Computed values

silanol-terminated SiO<sub>2</sub> (α-cristobalite, (101) face) with 4.9 single ≡Si–OH sites per nm², C atom (in C8H19N2OW; bonded to 3 H and C; one of 6 alike) of the adsorbed product of the step O-W(NtBu)2(NMe2)* + H2O → O-W(NtBu)2(OH)* + HNMe2 (earlier: W(NtBu)2(NMe2)2 binds at O-H and loses NMe2 as HNMe2), 0.61 nm⁻² coverage by r²SCAN ΔSCF on r²SCAN+rVV10 geometries (remark: its lab check passed, but had no case like this; the product may have lower forms) -> C 1s core-level binding energy (CLBE, from the surface's pre-adsorption vacuum level, aligned to one measured peak) 289.93 eV
neutral Si–N hydrolysis of Si(NH<sub>2</sub>)<sub>3</sub>-N(SiH<sub>3</sub>)<sub>2</sub> (Si3N4 cluster model) in water, associative pathway in pure water, 3 extra explicit H2O by B3LYP-D4/C-PCM (remark: this method missed its lab check; probably overstates the barrier, as another protonated group would leave first; ωB97M-V's Si-N barriers are far below those from measured etch rates) -> increase in Gibbs energy at 25 °C across the pair of points setting the barrier in ωB97M-V 91.2 kJ mol⁻¹
F/AlN(0001) at θ = 0.75 F per surface Al, Cl atom (bonded to Hf; one of 2 alike) of intact adsorbed HfCl4, 1.00 nm⁻² coverage by HSE06 ΔSCF on r²SCAN+rVV10 geometries (remark: its lab check passed, but had no case like this; the slab has an unscreened polarization field; the slab's own field lowers the top's lines by roughly 0.55 eV against the substrate's; a bond of the surface opens) -> Cl 2p3/2 core-level binding energy (CLBE, from the surface's pre-adsorption vacuum level, aligned to one measured peak) 204.83 eV
the reaction Mo(NH)(OH)* → Mo(OH)N* + H* on Mo/N-terminated β-Mo2N(001) by optB88-vdW//rev-vdW-DF2 (remark: the same calculation in rev-vdW-DF2 missed its lab check) -> activation energy (E<sub>a</sub>) relative to the adsorbed reactant state 1.28 eV
aqueous cleavage of the Sn-O bond of Sn(CH3)(OH)2-OSn(OH)2CH3 (a cluster model of a tin-oxo resist) by F⁻, microsolvated by 3 extra waters, 1 mol/L etchant, metal binds the entering ligand first by LC-ωPBE-D3(BJ)/SMD//B3LYP-D4 (remark: this method missed its lab check; the metal has fewer neighbors than in many solids, so may react far more easily than its film; the metal may hold too few waters; ωB97M-V's barriers on metals are below measured ones; forms with a further bridge, which can be much lower, were left out) -> activation free energy at 25 °C (largest rise from the reactants or any earlier minimum) 36.3 kJ mol⁻¹, log10 of the pseudo-first-order Eyring rate constant per bond in s⁻¹ at 25 °C and 1 mol/L etchant 6.4
Si(001)-2×1 with all other surface sites capped by H, band of the umbrella of GeH3 bonded to Ge (mixed with the umbrella of GeH3 bonded to Si; one mode per cell) at the reacting site after the step Ge2H6(g) → GeH3* + GeH3* (at neighbouring atoms of two dimers in one row (bare Si and bare Ge)), in-plane cell area of 2.4 nm² by r²SCAN+rVV10 (remark: the product may have lower forms) -> weight of the assigned motion in the band 56 %
gaseous MoI4, name: molybdenum tetraiodide by r²SCAN-D4//ωB97X-D3(BJ) (remark: not checked against measurements) -> IE_v 7.66 eV, adiabatic IE 7.78 eV, adiabatic electron affinity 2.80 eV
elementary step SiBrN(CH<sub>3</sub>)<sub>2</sub>* → SiN(CH<sub>3</sub>)<sub>2</sub>* + Br* on Si-terminated MoSi<sub>2</sub>(10-11) (hexagonal phase) by harmonic transition-state theory on rev-vdW-DF2 (remark: this method missed its lab check on barriers) -> log10(k<sub>f</sub>/s⁻¹) at 200 °C 8.0, log10(k<sub>f</sub>/s⁻¹) at 300 °C 8.9, log10(k<sub>f</sub>/s⁻¹) at 400 °C 9.5